Computed values

Sc2AsPS8 [P1, #1] was studied in vdW-DF2, where its average electron effective mass equals 1.09 m0.